DFT results

According to HSE06 hybrid DFT, interstitial O near the interface of orthorhombic Hf0.5Zr0.5O2(100) on amorphous Al2O3 (0.6 Å into the orthorhombic Hf0.5Zr0.5O2 from interface 1, bonded to 1 Al + 1 Hf + 1 O + 1 Zr at charge +2, bonded to 1 Al + 1 Hf + 1 Zr at charge -2) (remark: one site in one model; a metastable level; the defect moves or rebonds away from this site; this method missed its lab check; includes rebonding) has an ε_vert(-1 → 0) − E_VBM(orthorhombic Hf0.5Zr0.5O2) of 0.35 eV, a reorganization energy in the final charge state, q = -1 → 0 of 2.50 eV and a configuration coordinate displacement ΔQ for the 0/-1 transition of 19.8 amu^½ Å.